| crystal | symmetry | functional | result |
|---|---|---|---|
| BrCl5MnTl2 | I4mm | r2SCAN meta-GGA | formation energy -1.21 eV per atom |
| KRb3SeSO6 | P3m1 | r2SCAN meta-GGA | mean clamped-ion dielectric constant 2.479; n_avg (long-wavelength limit, mean over directions) 1.575; birefringence n∥ − n⊥ relative to the optic axis -0.038 |